First-principles data

* orthorhombic SrZrO3(010)/cubic MgRh2O4(100) heterojunction: r2SCAN+rVV10 with HSE06 band edges valence band offset (SrZrO3 relative to MgRh2O4) -1.07 eV, conduction band offset (SrZrO3 relative to MgRh2O4) 1.12 eV
* Fm-3m Cu(111) on C2/c Y2SiO5(20-1): r2SCAN+rVV10 with HSE06 band edges (remark: this method failed a lab check: a barrier's change between two metals on one substrate) n-type Schottky barrier 2.58 eV, p-type Schottky barrier 3.98 eV
* tetragonal MoSi2(110) on orthorhombic Bi2SiO5(100): r2SCAN+rVV10 (remark: this method failed a lab check: work of separation) ideal work of separation (W_sep) 1.56 J/m^2
* Br interstitial at the interface between GaAs and the Ge(110) substrate, 1.46×10¹⁴ per cm²: r²SCAN (remark: another sort of site lies lower) segregation energy relative to bulk germanium -0.33 eV
* hexagonal MoP(10-11) on cubic Mg3NF3(100): r2SCAN+rVV10 (remark: this method failed a lab check: work of separation) ideal work of separation (W_sep) 1.46 J/m^2
* SnO monolayer supported on Au(100): r2SCAN+rVV10 Wad (unrelaxed) 1.250 J/m^2, interlayer distance 2.30 angstrom, contact work function 5.114 eV, change in E_vac after adding the 2D layer -1.323 eV
* tetragonal AgGaTe2(101)/tetragonal ZnSnSb2(101) heterojunction, fit 2: r2SCAN+rVV10 (remark: this method missed its lab check) valence band offset (AgGaTe2 relative to ZnSnSb2) -0.39 eV, conduction band offset (AgGaTe2 relative to ZnSnSb2) 0.17 eV
* Ti2Pd3 contact to AlSb(001): r²SCAN interfacial energy per unit area (γ_int) 0.13 J/m^2
* rhombohedral Ge4As2Te7(0001)/cubic MgSc2S4(110) heterojunction: r2SCAN+rVV10 with HSE06 band edges valence band offset (Ge4As2Te7 relative to MgSc2S4) 1.43 eV, conduction band offset (Ge4As2Te7 relative to MgSc2S4) -1.01 eV
* cubic NdMg2(110) on cubic Gd3Ga5O12(110): r2SCAN+rVV10 shortest interatomic distance across the interface 2.02 angstrom, interfacial dipole energy 0.74 eV
* TiSi contact to Si(001), with O segregated at the interface: r2SCAN with HSE06 band edges (remark: this method failed its lab check) n-type Schottky barrier 0.47 eV, p-type Schottky barrier 0.65 eV
* P63/mmc Er(10-10) on Fd-3m MgIn2S4(100): r2SCAN+rVV10 (remark: this method failed a lab check: work of separation) ideal work of separation (W_sep) 2.98 J/m^2
* orthorhombic BaSiO3(001)/monoclinic Ga2O3(100) heterojunction: r2SCAN+rVV10 with HSE06 band edges valence band offset (BaSiO3 relative to Ga2O3) -0.19 eV, conduction band offset (BaSiO3 relative to Ga2O3) 2.11 eV
* Cr contact to BP(110): r2SCAN with HSE06 band edges (remark: this method failed a lab check: a barrier's change between two contacts on one III–V crystal; this method failed a lab check: a barrier's change between two nitrides or other such compounds on Si or Ge) n-type Schottky barrier 0.98 eV, p-type Schottky barrier 0.97 eV
* R3m MoS2(0001) on Pc Ag2ZnSiS4(010): r2SCAN+rVV10 with HSE06 band edges valence band offset (MoS2 relative to Ag2ZnSiS4) 1.03 eV, conduction band offset (MoS2 relative to Ag2ZnSiS4) -0.54 eV
* tetragonal Ga2AsP(100) [zincblende (110)]/tetragonal InGaP2(112) [zincblende (110)] heterojunction, fit 3: r2SCAN+rVV10 with HSE06 band edges (remark: not checked against measurements) valence band offset (Ga2AsP relative to InGaP2) 0.20 eV, conduction band offset (Ga2AsP relative to InGaP2) 0.18 eV